Simulation summary

TaNi₅ (Cmmm, orthorhombic) (-2.25% (001) biaxial strain) was studied in AM05, where its density of states within about 0.2 eV of the Fermi level equals 0.786 states/eV per atom. BaSc2AgZn (I4mm) was studied in PBEsol, where its density of states within about 0.2 eV of the Fermi level equals 1.167 states/eV per atom, its shear modulus (Hill average) equals 17.97 GPa, its Young's modulus (Hill average) equals 47.73 GPa, its elastic constant C11 equals 77.35 GPa, its elastic constant C12 equals 31.67 GPa and its elastic constant C13 equals 36.26 GPa. Gd₂MnCo₂ (Immm, orthorhombic) was studied in PBEsol, where its density of states within about 0.2 eV of the Fermi level equals 1.077 states/eV per atom, its spin polarisation near the Fermi level equals 37.17 % and its largest spin moment on one atom equals 7.154 μB. Within r2SCAN, ScAgPtZn (F4̄3m, cubic) is found to have a density of states within about 0.2 eV of the Fermi level of 0.473 states/eV per atom, a mean Fermi velocity of 6.830 10⁵ m/s, a Drude plasma energy (mean over directions) of 6.083 eV and a resistivity times mean free path, ρλ (mean over directions) of 9.597 10⁻¹⁶ Ω m². Within LDA, Co₃NiRu₄ (Im3̄m, cubic) is found to have a density of states within about 0.2 eV of the Fermi level of 1.735 states/eV per atom, a spin polarisation near the Fermi level of -49.46 % and a largest spin moment on one atom of 1.031 μB. HfZrMoRh (P4mm, tetragonal) was studied in WC, where its density of states within about 0.2 eV of the Fermi level equals 0.826 states/eV per atom and its mean Fermi velocity equals 3.380 10⁵ m/s. ZrTiRu (I4mm) was studied in HSE12s, where its density of states within about 0.2 eV of the Fermi level equals 0.771 states/eV per atom and its mean Fermi velocity equals 3.540 10⁵ m/s. ScNb2Si (P4/mmm) was studied in BEEF-vdW, where its density of states within about 0.2 eV of the Fermi level equals 0.844 states/eV per atom.